Simulation summary

Q: What does DFT-PBEsol give for ordered Al$_{0.75}$In$_{0.25}$N (P$\bar{4}$3m)?
A: The speed of sound (shear waves, polycrystal) is 4.620 km s⁻¹ and the Debye temperature Θ$_{D}$ from the average sound velocity is 677.0 K.

Task: estimate the DFT-PBEsol result for Al$_{2}$BiO$_{6}$Sc (R3).
Answer: speed of sound (shear waves, polycrystal) 3.859 km s⁻¹ and Debye temperature Θ$_{D}$ from the average sound velocity 585.5 K

Task: estimate the CHGNet 0.3.0+D3(BJ) (machine-learned potential) result for HfZrW2O10 (P1).
Answer: speed of sound (shear waves, polycrystal) 2.578 km s⁻¹ and Debye temperature Θ$_{D}$ from the average sound velocity 367.2 K

Q: What does DFT-PBEsol give for CoPt3Ni2 (P4/mmm)?
A: The speed of sound (shear waves, polycrystal) is 2.611 km s⁻¹ and the Debye temperature Θ$_{D}$ from the average sound velocity is 370.9 K.